Simulation summary

At the rev-vdW-DF2 level, Al(CH3) adsorbed on Al-terminated γ-TiAl(110) precovered with 15.3 Al per nm² (supercell area of 1.37 nm²) shows a minimum Al(ads)-Al(surf) bond distance of 2.71 angstrom, an internal Al-C bond length of the adsorbate of 1.98 angstrom and an internal C-H bond length of the adsorbate of 1.10 angstrom.